Ga2Sr3N4 (C2/c), start: r²SCAN by GW (G0W0 from r2SCAN) → theoretical electronic band gap 2.99 eV
Bi3AsSe3 (P21/m) by HSE06 → theoretical electronic band gap 0.85 eV
KAuCd2 (Cmcm) by r²SCAN → theoretical electronic band gap 0.00 eV
Ga11LuSi36C36N12 (Cm) by HSE06 → theoretical electronic band gap 3.54 eV